At the r2SCAN + spin-orbit coupling level, C24H16N8O12 in P-1 shows a r2SCAN gap with the coupling of 1.82 eV.
At the r2SCAN + spin-orbit coupling level, KLiPO3F·H2O in P2_1/c shows a r2SCAN gap with the coupling of 5.83 eV.
At the r2SCAN + spin-orbit coupling level, Rb2PdBr3Cl in Amm2 shows a r2SCAN gap with the coupling of 1.46 eV.
According to r2SCAN + spin-orbit coupling, AgTaP2O6(P2O7) in P2_12_12_1 has a r2SCAN gap with the coupling of 2.18 eV.